DFT results

Ti2AgCuAl2 [P-6m2] | PBEsol | resistivity at 300 K: 46.1 μΩ cm
Zr2HfN [Immm] | r2SCAN | resistivity at 300 K: 30.0 μΩ cm
PdGaO2 [P63/mmc] | r2SCAN | resistivity at 300 K: 5.6 μΩ cm
Y5Mg [P-6m2] | PBEsol (remark: doubtful) | resistivity at 300 K: 190.3 μΩ cm
bcc elemental tantalum, -1% equibiaxial strain in (111) | r2SCAN | resistivity at 300 K: 14.1 μΩ cm [experiment: unstrained Ta (Im-3m): resistivity 13.5 μΩ cm (298 K)]
NiAu3 [P4/mmm] | PBEsol | resistivity at 300 K: 3.2 μΩ cm
Y3InN [Pm-3m], biaxially strained by +2.25% in the (001) plane, cell otherwise fixed | r2SCAN | resistivity at 300 K: 28.5 μΩ cm
LaNiGe [I41md] | PBEsol | resistivity at 300 K: 103.8 μΩ cm
ZrPt5As [P4/mmm] | r2SCAN | resistivity at 300 K: 55.3 μΩ cm
BaIr [P63/mmc] | PBEsol (remark: doubtful) | resistivity at 300 K: 9.3 μΩ cm
ScIr2Ga4 [R-3m] | PBEsol | resistivity at 300 K: 22.6 μΩ cm
Ti3Au2Ga [P4/mmm] | PBEsol | resistivity at 300 K: 24.4 μΩ cm
ordered Zr0.5Ti0.5C [P-3m1], in the ZrTiN2 lattice | r2SCAN | resistivity at 300 K: 25.6 μΩ cm
Ba2MgAl7 [P-4m2] | r2SCAN | resistivity at 300 K: 23.8 μΩ cm
Ta2NbGe6 [C222] | PBEsol | resistivity at 300 K: 45.4 μΩ cm
MgTaPt2 [P4/mmm] | r2SCAN | resistivity at 300 K: 9.6 μΩ cm
ZrTa2Ru [P4mm] | PBEsol | resistivity at 300 K: 13.9 μΩ cm
MoTaNb2W4 [C2/m] | PBEsol | resistivity at 300 K: 4.6 μΩ cm
LaRh2Zn4 [I4/mmm] | PBEsol | resistivity at 300 K: 29.8 μΩ cm
Mg3Au2Ag [P4/mmm], in the Mg3Ir2Ag lattice | PBEsol | resistivity at 300 K: 3.8 μΩ cm
Pt5NiSi3 [Amm2] | PBEsol | resistivity at 300 K: 27.0 μΩ cm
Y2PtNi [P4/mmm] | r2SCAN | resistivity at 300 K: 10.9 μΩ cm
Ti4PdInC2 [P-6m2] | r2SCAN | resistivity at 300 K: 60.7 μΩ cm
TaNi2Si2 [I4/mmm], in the HfNi2Si2 lattice | PBEsol | resistivity at 300 K: 27.5 μΩ cm
Zr4RuAlN2 [P-6m2] | r2SCAN | resistivity at 300 K: 56.1 μΩ cm
AuCu5Sn2 [I4/mmm] | r2SCAN | resistivity at 300 K: 9.2 μΩ cm
V2W3C5 [Amm2] | PBEsol | resistivity at 300 K: 29.1 μΩ cm
GaSnO2 [R-3m] | PBEsol | resistivity at 300 K: 7.4 μΩ cm
HfAl2Si [I-4m2] | r2SCAN | resistivity at 300 K: 21.4 μΩ cm
CoNi2IrAl4 [Pmmm] | PBEsol | resistivity at 300 K: 11.1 μΩ cm
V3WGa2C2 [P3m1] | PBEsol | resistivity at 300 K: 19.3 μΩ cm
ScPt2Ga [I-4m2] | PBEsol | resistivity at 300 K: 18.2 μΩ cm